1. SrCa2MgRh (space group No. 123): r2SCAN Drude plasma energy ħΩ_p 3.65 eV, root-mean-square Fermi velocity 5.17 ×10⁵ m/s, λ × ρ_0 20.3 ×10⁻¹⁶ Ω m², minimum unscreened plasma frequency 3.20 eV, largest principal value of ω_p 4.41 eV, ρ × λ (best axis) 14.1 ×10⁻¹⁶ Ω m²
2. LaIr3 (space group R-3m): r2SCAN Drude plasma energy ħΩ_p 2.86 eV, root-mean-square Fermi velocity 2.68 ×10⁵ m/s, λ × ρ_0 17.2 ×10⁻¹⁶ Ω m², minimum unscreened plasma frequency 2.79 eV, largest principal value of ω_p 2.99 eV, ρ × λ (best axis) 17.2 ×10⁻¹⁶ Ω m²
3. Pt14AgSb (space group No. 65): r2SCAN Drude plasma energy ħΩ_p 6.41 eV, root-mean-square Fermi velocity 5.32 ×10⁵ m/s, λ × ρ_0 6.97 ×10⁻¹⁶ Ω m², minimum unscreened plasma frequency 5.97 eV, largest principal value of ω_p 6.73 eV, ρ × λ (best axis) 6.39 ×10⁻¹⁶ Ω m²
4. NbNi12Sn3 (space group P4/mmm): r2SCAN Drude plasma energy ħΩ_p 2.02 eV, root-mean-square Fermi velocity 2.95 ×10⁵ m/s, λ × ρ_0 36.7 ×10⁻¹⁶ Ω m², minimum unscreened plasma frequency 1.16 eV, largest principal value of ω_p 2.33 eV, ρ × λ (best axis) 27.3 ×10⁻¹⁶ Ω m²
5. Zr2Pd3Al (space group No. 194): r2SCAN Drude plasma energy ħΩ_p 3.29 eV, root-mean-square Fermi velocity 3.39 ×10⁵ m/s, λ × ρ_0 17.0 ×10⁻¹⁶ Ω m², minimum unscreened plasma frequency 2.75 eV, largest principal value of ω_p 4.17 eV, ρ × λ (best axis) 11.5 ×10⁻¹⁶ Ω m²
6. Ti2VSb (space group No. 131): r2SCAN Drude plasma energy ħΩ_p 2.40 eV, root-mean-square Fermi velocity 1.87 ×10⁵ m/s, λ × ρ_0 17.3 ×10⁻¹⁶ Ω m², minimum unscreened plasma frequency 2.31 eV, largest principal value of ω_p 2.45 eV, ρ × λ (best axis) 17.0 ×10⁻¹⁶ Ω m²
7. GdZn2 (space group No. 74): r2SCAN Drude plasma energy ħΩ_p 3.81 eV, root-mean-square Fermi velocity 3.99 ×10⁵ m/s, λ × ρ_0 15.1 ×10⁻¹⁶ Ω m², minimum unscreened plasma frequency 3.51 eV, largest principal value of ω_p 4.08 eV, ρ × λ (best axis) 14.0 ×10⁻¹⁶ Ω m²
8. AgInSe2 (space group No. 166): r2SCAN Drude plasma energy ħΩ_p 1.21 eV, root-mean-square Fermi velocity 2.88 ×10⁵ m/s, λ × ρ_0 109 ×10⁻¹⁶ Ω m², minimum unscreened plasma frequency 1.14 eV, largest principal value of ω_p 1.33 eV, ρ × λ (best axis) 89.5 ×10⁻¹⁶ Ω m²
9. Sc2MgPt4Zn (space group R-3m): r2SCAN Drude plasma energy ħΩ_p 6.84 eV, root-mean-square Fermi velocity 8.12 ×10⁵ m/s, λ × ρ_0 8.83 ×10⁻¹⁶ Ω m², minimum unscreened plasma frequency 6.83 eV, largest principal value of ω_p 6.85 eV, ρ × λ (best axis) 8.80 ×10⁻¹⁶ Ω m²
10. YSc (space group No. 12): r2SCAN Drude plasma energy ħΩ_p 1.79 eV, root-mean-square Fermi velocity 1.91 ×10⁵ m/s, λ × ρ_0 32.1 ×10⁻¹⁶ Ω m², minimum unscreened plasma frequency 1.10 eV, largest principal value of ω_p 2.09 eV, ρ × λ (best axis) 23.5 ×10⁻¹⁶ Ω m²
11. skutterudite LaOs4As12: r2SCAN Drude plasma energy ħΩ_p 2.08 eV, root-mean-square Fermi velocity 2.36 ×10⁵ m/s, λ × ρ_0 31.8 ×10⁻¹⁶ Ω m²
12. YFeCo (space group No. 74): r2SCAN Drude plasma energy ħΩ_p 3.44 eV, root-mean-square Fermi velocity 3.74 ×10⁵ m/s, λ × ρ_0 17.8 ×10⁻¹⁶ Ω m², minimum unscreened plasma frequency 3.17 eV, largest principal value of ω_p 3.76 eV, ρ × λ (best axis) 14.5 ×10⁻¹⁶ Ω m²
13. ThGeSe (space group No. 139): r2SCAN Drude plasma energy ħΩ_p 3.40 eV, root-mean-square Fermi velocity 8.02 ×10⁵ m/s, λ × ρ_0 37.2 ×10⁻¹⁶ Ω m², minimum unscreened plasma frequency 0.99 eV, largest principal value of ω_p 4.11 eV, ρ × λ (best axis) 26.0 ×10⁻¹⁶ Ω m²
14. ScMoC2 (space group No. 166): r2SCAN Drude plasma energy ħΩ_p 4.73 eV, root-mean-square Fermi velocity 4.70 ×10⁵ m/s, λ × ρ_0 10.9 ×10⁻¹⁶ Ω m², minimum unscreened plasma frequency 4.40 eV, largest principal value of ω_p 4.88 eV, ρ × λ (best axis) 10.5 ×10⁻¹⁶ Ω m²
15. Ag6SeF12 (space group No. 148): r2SCAN Drude plasma energy ħΩ_p 0.62 eV, root-mean-square Fermi velocity 0.72 ×10⁵ m/s, λ × ρ_0 102 ×10⁻¹⁶ Ω m², minimum unscreened plasma frequency 0.53 eV, largest principal value of ω_p 0.66 eV, ρ × λ (best axis) 91.0 ×10⁻¹⁶ Ω m²
16. CaRu2Si2 (space group I4/mmm): r2SCAN Drude plasma energy ħΩ_p 2.97 eV, root-mean-square Fermi velocity 4.49 ×10⁵ m/s, λ × ρ_0 25.8 ×10⁻¹⁶ Ω m², minimum unscreened plasma frequency 1.93 eV, largest principal value of ω_p 3.37 eV, ρ × λ (best axis) 20.8 ×10⁻¹⁶ Ω m²